Computed values

LDA predicts that PdPTe in Cm, no. 8 has a formation energy of -0.2 eV per atom.
PET-OMat-S (machine-learned potential) gives Hf2TaNb2CN4 in Cm, no. 8 a formation energy of -1.2 eV per atom.
optB86b-vdW predicts that SnGeSe4 in P2/m, no. 10 (remark: doubtful: it includes the strain energy of another functional's geometry) has a formation energy of -0.2 eV per atom.
PBE gives Ta2NbCN2 in Amm2, no. 38 a formation energy of -0.9 eV per atom.
r2SCAN predicts that HfSSe in Cm (remark: doubtful: it includes the strain energy of another functional's geometry) has a formation energy of -1.7 eV per atom.
PBEsol gives HfZr7C3N5 in Cm, no. 8 a formation energy of -1.6 eV per atom.
PW91 gives Ge2BiSb3Se8 in Cm, no. 8 (remark: doubtful: it includes the strain energy of another functional's geometry) a formation energy of -0.2 eV per atom.
SevenNet-0 (machine-learned potential) gives MnCoNi2 in Pmmm, no. 47 (remark: not the ground state) a formation energy of 0.0 eV per atom.
PBE gives Ge3Sn4Si in Cm a formation energy of 0.1 eV per atom.
revTPSS gives RhTaO4 in I41md (remark: doubtful: it includes the strain energy of another functional's geometry) a formation energy of -1.9 eV per atom.
MACE-MPA-0 (machine-learned potential) predicts that SnPbGeSiO8 in Pmmm, no. 47 has a formation energy of -1.6 eV per atom.
optB86b-vdW gives Sc3Ga5BAl3N12 in P31m, no. 157 (remark: doubtful: it includes the strain energy of another functional's geometry) a formation energy of -1.1 eV per atom.
PET-OMat-S+D3(BJ) (machine-learned potential) predicts that InGaSeTe in P3m1, no. 156 has a formation energy of -0.4 eV per atom.
PET-MAD-S 1.6 (machine-learned potential) predicts that WSiC2 in P3m1, no. 156 has a formation energy of 0.2 eV per atom.
r2SCAN gives TaNb3N4 in Imm2, no. 44 (remark: doubtful: it includes the strain energy of another functional's geometry) a formation energy of -1.3 eV per atom.
r2SCAN gives wurtzite-derived ZnSiN2 (remark: doubtful: it includes the strain energy of another functional's geometry) a formation energy of -1.0 eV per atom.
PBE+D3(BJ) predicts that an atomically thin sheet of In4Se3S in Cm, no. 8 (layer number N = 1) has a formation energy of -0.4 eV per atom.
r2SCAN+D3(BJ) gives InGaSSe in Cm a formation energy of -0.7 eV per atom.
r2SCAN gives TaMoCN in P3m1 a formation energy of -0.5 eV per atom.
MACE-MPA-0 (machine-learned potential) gives ScVGe4 in F222, no. 22 a formation energy of -0.3 eV per atom.
SevenNet-0 (machine-learned potential) gives Mn2NiZn in P4/mmm a formation energy of -0.1 eV per atom.
PBEsol predicts that HfTi2VO8 in P2/m, no. 10 has a formation energy of -3.0 eV per atom.
optB88-vdW gives C54 TiGe2 (remark: doubtful: it includes the strain energy of another functional's geometry) a formation energy of -0.3 eV per atom.
r2SCAN+D3(BJ) predicts that Ge13Si in R3m, no. 160 has a formation energy of 0.0 eV per atom.
PBE+D3(BJ) predicts that a sheet of HfSTe in P3m1 (1 layer) has a formation energy of -1.1 eV per atom.
LDA gives PtNiGeSi in P4mm, no. 99 (remark: doubtful: it includes the strain energy of another functional's geometry) a formation energy of -0.4 eV per atom.
rSCAN gives Nb4AsP3 in C2, no. 5 (remark: doubtful: it includes the strain energy of another functional's geometry) a formation energy of -1.0 eV per atom.
PBEsol gives an atomically thin sheet of MoW3Se2Te6 a formation energy of -0.2 eV per atom.
rSCAN gives a sheet of Bi2Sb4Te9 (remark: doubtful: it includes the strain energy of another functional's geometry) a formation energy of -0.2 eV per atom.
PBE predicts that HfPtSi in F-43m, no. 216 has a formation energy of -1.0 eV per atom.
WC predicts that In2AlN2P in Cm, no. 8 (remark: doubtful: it includes the strain energy of another functional's geometry) has a formation energy of -0.3 eV per atom.
SevenNet-0 (machine-learned potential) gives Fe2B in I4/mcm, no. 140 a formation energy of -0.4 eV per atom. Experiment gives it a formation enthalpy of -71.2 kJ/mol (tetragonal).